Calculated properties

- TiCoNiZn [F-43m]: GGA-PBEsol formation energy from the elements -0.38 eV per atom
- TaMoS4 [P-6m2], neutral tantalum-on-molybdenum antisite defect, 24-atom simulation cell: r2SCAN+D3(BJ) mean radial shift ⟨Δr⟩ of the defect's first neighbours (negative if inward) 0.023 angstrom, maximum change in position of a host atom 0.025 angstrom
- TaPd [P4/nmm], zirconium atom occupying a tantalum lattice site, substitution level 1/16: HISS electronic DOS in a window of about ±0.4 eV centered on the Fermi energy 0.338 states/eV per atom
- TaCo3Al2 [P4/mmm]: MACE-MPA-0 (machine-learned potential) volume per atom 12.5 Å³/atom
- dicobalt nitride, (100) surface slab, slab thickness of about 8 Å: HSE06 hybrid DFT electronic DOS in a window of about ±0.2 eV centered on the Fermi energy 0.296 states/eV per atom
- W2V2S5Te3 [P3m1], neutral copper interstitial, 36-atom simulation cell: BEEF-vdW electronic DOS in a window of about ±0.4 eV centered on the Fermi energy 0.401 states/eV per atom, near-E_F spin polarization -24.28 %, cell spin magnetic moment 3.695 μ_B, highest spin moment of any atom 0.730 μ_B
- Ti3FeN(110) slab [Cmcm], 8.6 Å thick film: optPBE-vdW electronic DOS in a window of about ±0.2 eV centered on the Fermi energy 0.826 states/eV per atom
- BaAl2S4 [I422]: PBEsol+D3(BJ) hole conductivity effective mass (directional harmonic mean) 1.635 mₑ
- InGaAl3Sb5(11-20) slab [R3m], 4.4 Å thick film: HSE06 hybrid DFT E_vac − E_CBM 3.49 eV
- Mn2Bi3, (0001) surface slab, slab thickness of about 9 Å: HSE06 hybrid DFT calculated band gap E_g 0.00 eV
- Mg3ZnSi4N8 [P1]: SevenNet-0 (machine-learned potential) G_VRH 96.64 GPa, VRH Young's modulus 245.8 GPa, Poisson's ratio (Hill) 0.272
- Sc6Al2CO [Fm-3m], Ga substituting for Al, 1 in 8: GGA-PBEsol electronic DOS in a window of about ±0.4 eV centered on the Fermi energy 0.452 states/eV per atom
- Ge5Si2C [Cmm2], neutral germanium-on-carbon antisite defect, 32-atom simulation cell: r2SCAN meta-GGA mean radial shift ⟨Δr⟩ of the defect's first neighbours (negative if inward) 0.371 angstrom, maximum change in position of a host atom 0.395 angstrom
- MgZr3Pt2PdAl2 [Cm], neutral aluminum-on-platinum antisite defect, 27-atom cell, chemical potentials of the pure elements: TM (remark: doubtful: it includes the strain energy of another functional's geometry) defect formation enthalpy ΔH_f 1.43 eV
- Pd2Au2Ag3(110) slab [C2/m], 3.7 Å thick film: r2SCAN+SOC workfunction 4.65 eV
- GeSi13 [R3m], neutral silicon-site vacancy (site 9 of 13), 42-atom simulation cell: GGA-PBEsol (remark: doubtful: a label or description may not fit the structure that was computed) cell spin magnetic moment 0.222 μ_B, highest spin moment of any atom 0.023 μ_B